DFT results

| formula | symmetry | system | theory | remark | result |
|---|---|---|---|---|---|
| Ru(0001) (clean surface) | - | reaction MoCl5 → MoCl4* + Cl* at a full inhibitor layer of (dimethylamino)trimethylsilane (bound by SiMe3(NMe2) → SiC5H14N* + ½ H2; 1.9 per nm²), less one molecule per cell,, 1.57 nm² cell | rev-vdW-DF2//r²SCAN+rVV10 | not checked against measurements; its electronic state is in doubt | transition-state energy (relative to the separated reactants) -4.86 eV; activation barrier (from the adsorbed state) 0.53 eV; shift of the transition-state energy by the inhibitor (inhibited less uninhibited surface, each at its best site) 0.22 eV |
| the aqueous cleavage of the Si-B bond of SiH2(OH)-BH3⁻ (a cluster model of boron-doped silicon) by water | - | 3 further explicit waters, in pure water, direct path with no adduct | ωB97M-V/SMD//B3LYP-D4 | this method missed its lab check | gas-phase electronic part of the Gibbs energy barrier at 25 °C 48.3 kJ/mol; continuum solvation part of the Gibbs energy barrier at 25 °C 56.4 kJ/mol; zero-point part of the Gibbs energy barrier at 25 °C 0.8 kJ/mol; thermal enthalpy part of the Gibbs energy barrier at 25 °C -2.7 kJ/mol; entropic (-TΔS) part of the Gibbs energy barrier at 25 °C 43.7 kJ/mol |
| AlH(CH₃)* dissociation into AlH* and CH₃* on the Al/Ir-terminated IrAl(110) surface | - | - | optB88-vdW//rev-vdW-DF2 | the same calculation in rev-vdW-DF2 missed its lab check; a bond is so stretched that an adsorbate may be little more than its pieces; the barrier may be far too high, as the path may not begin at the reactant's lowest pose; an earlier saddle may be higher | activation barrier from the adsorbed reactant 1.48 eV |
| filled skutterudite LaFe₄P₁₂ | - | r2SCAN structure | PBEsol + Boltzmann transport with a constant mean free path | not checked against measurements | transverse orbital magnetoresistance Δρ/ρ (averaged over three axes, with field times mean free path at 100 T nm) 0.95 %; transverse orbital magnetoresistance Δρ/ρ (averaged over three axes, with field times mean free path at 1000 T nm) 34 %; longitudinal orbital magnetoresistance Δρ/ρ (averaged over three axes, with field times mean free path at 100 T nm) 0.49 %; longitudinal orbital magnetoresistance Δρ/ρ (averaged over three axes, with field times mean free path at 1000 T nm) 13 % |
| SiH₄/H-diamond(111) adsorption system (one H per top C atom) | - | coverage 1.14 per nm², intact | HSE06-D3//r²SCAN+rVV10 | not checked against measurements | adsorption energy (negative if bound) -0.21 eV |
| free-standing monolayer 1H-MoS₂ with one Re_Mo substitutional defect and one adsorbed Ir atom | - | at the transition state for passing through | r²SCAN+rVV10 | - | distance from the sheet's mid-plane 0.81 Å; Bader charge of Ir 0.09 e; Hirshfeld moment of Ir 0.17 μB; net spin moment 0 μB; shortest Ir-S distance 2.27 Å; shortest Ir-Re distance 2.42 Å |
| Si–H bond-breaking reaction of SiGe with HF in aqueous media (cluster model: Si(GeH₃)₃–H) | - | 3 further explicit waters, etchant at 1 mol/L, associative path | LC-ωPBE-D3(BJ)/SMD//B3LYP-D4 | this method missed its lab check | Gibbs energy of the reactant complex relative to the separated reactants (25 °C) 26.6 kJ/mol; Gibbs energy of the intermediate relative to the separated reactants (adduct, 25 °C) 92.5 kJ/mol; Gibbs energy of the second transition state relative to the separated reactants (Si-H breaks and H transfer, 25 °C) 89.8 kJ/mol; Gibbs energy of the product complex relative to the separated reactants (25 °C) -22.3 kJ/mol |
| 4H-SiC | - | Nᵢ defect, 4H polytype, charge +1, on the C site with 4 Si at 1.88 to 1.90 Å, atom: Si with 1 N at 1.77 Å and 3 C at 1.83 to 1.89 Å, 1.8 Å from the defect | DFT (r2SCAN) | - | Bader charge of Si (ground state) 2.81 e; change in the Bader charge of Si (from the perfect crystal) 0.07 e |
| diamond cubic Si | Fd-3m | In on Si's site next to interstitial O, charge 0, spin 1/2, about Cs symmetry, nucleus: O with 2 Si at 1.62 to 1.64 Å, part of the defect, 1.62 Å from the atom with the most spin | hybrid DFT (HSE06) | - | principal ¹⁷O hyperfine value (smallest in size) -29.4 MHz; principal ¹⁷O hyperfine value (middle in size) -30.0 MHz; principal ¹⁷O hyperfine value (largest in size) -53.6 MHz; core-polarization part of the isotropic ¹⁷O hyperfine coupling 6.13 MHz |
| bare (0001) face of beta-Si₃N₄ | - | surface Si atom (bonded to 3 N, and to Cl of the adsorbate; 0.4 Å below the adsorbate-free surface's top heavy atom; one of 3 alike) beside intact adsorbed BCl3, coverage 0.67 per nm² | PBEsol ΔSCF on r²SCAN+rVV10 geometries | its lab check passed, but had no case like this; the surface is metastable, as it has a lower form; at best metastable, as a reacted form is lower | core-level Si 2p3/2 binding energy (from the vacuum level of the adsorbate-free surface, calibrated to one measured line) 107.41 eV; core-level Si 2p3/2 binding-energy shift (relative to the substrate's own line) 0.69 eV |
| a-InGaZnO₄ at a low density of 4.75 g/cm³ | - | Zn atom (bonded to 3 O at 1.87 to 1.95 Å), defect-free, quenched sample 4 | DFT (r2SCAN) | such values missed their lab check; a learned potential made the glass | quadrupole coupling C_Q of ⁶⁷Zn 48.4 MHz; field-gradient asymmetry η 0.38 |
| Si impurity at the bcc Mo Σ9 (114)[11̄0] symmetric tilt GB | - | substituting for Mo, 4.75 solute atoms per nm² | LAK + Landauer transport | the same calculation in r2SCAN missed its lab check on pure metals' clean boundaries | specific resistance added to the clean boundary's 0.46 fΩ m²; specific resistance 1.42 fΩ m²; mean electron reflection probability 62.7 %; Landauer conductance per area 0.4425 ×10¹⁵ S/m² |
| SiH₄ on p(2×2)-O/Ir(111), 0.25 ML O in fcc hollows | - | coverage 0.98 per nm², intact | r²SCAN+rVV10 | not checked against measurements; at best metastable, as a reacted form is lower in r2SCAN+rVV10 | adsorption energy (negative if bound) -0.31 eV |
| gas-phase reaction TaH3Cp2 → TaH3Cp + Cp | - | - | ωB97M(2)//PBE0-D3(BJ) | not checked against measurements; far from the other functionals | reaction enthalpy at 298 K 500.1 kJ/mol |
| an adlayer of C6H6 on Si-terminated hexagonal MoSi2(10-11) | - | 1.78 nm² cell | rev-vdW-DF2 | - | work function (2.2 per nm²) 4.70 eV; mean Bader charge per adsorbate (2.2 per nm²) -0.01 e; work function (2.8 per nm²) 4.68 eV; mean Bader charge per adsorbate (2.8 per nm²) -0.02 e; work function (3.4 per nm²) 4.61 eV; mean Bader charge per adsorbate (3.4 per nm²) -0.02 e |
| TaNi₂Te₂ | Pnma, No. 62 | r2SCAN structure, axes b < a < c | r²SCAN with spin–orbit coupling | without dispersion, so weakly bound layers or chains may lie too far apart | product ρλ of resistivity and mean free path (constant mean free path, along a) 17.5 ×10⁻¹⁶ Ω m²; product ρλ of resistivity and mean free path (constant mean free path, along b) 15.4 ×10⁻¹⁶ Ω m²; product ρλ of resistivity and mean free path (constant mean free path, along c) 723 ×10⁻¹⁶ Ω m²; product ρλ of resistivity and mean free path (constant mean free path, from the conductivity's mean over directions) 24.3 ×10⁻¹⁶ Ω m² |